amorphous SiO2 with 4.1 OH per 100 Å² of surface, triethylaluminium adsorbed, surface cell area 1.45 nm² / optB88-vdW//r²SCAN+rVV10 (remark: not checked against measurements; one patch of a glass that a learned potential made; the slab has a lower form) / E_ads of the molecule (negative = bound) -1.23 eV
bare W(110), HfI4 adsorbed on a full inhibitor layer of bis(dimethylamino)dimethylsilane (bound by SiMe2(NMe2)2 → SiC4H12N* + C2H6N*; 1.3 per nm²), 1.48 nm² cell / optB88-vdW//r²SCAN+rVV10 (remark: not checked against measurements; it binds more strongly between the inhibitors) / E_ads of the molecule (negative = bound) -0.69 eV
a-Si3N4 with an areal density of 4.3 per nm² for NH2 and 4.3 per nm² for NH, tricarbonyl(trimethylenemethane)ruthenium adsorbed on a full inhibitor layer of benzoic acid (bound by PhCOOH + NH2* → C7H5O2* + NH3; 4.3 per nm²), less one molecule per cell,, surface cell area 1.16 nm² / r²SCAN+rVV10 (remark: not checked against measurements; one patch of a glass that a learned potential made; the slab has a lower form) / E_ads of the molecule (negative = bound) -0.58 eV
clean Ru(0001), (benzene)(1,3-cyclohexadiene)ruthenium adsorbed on a full inhibitor layer of bis(dimethylamino)dimethylsilane (bound by SiMe2(NMe2)2 → SiC6H17N2* + ½ H2; 1.9 per nm²), surface cell area 1.57 nm² / r²SCAN+rVV10 (remark: not checked against measurements) / E_ads of the molecule (negative = bound) -0.78 eV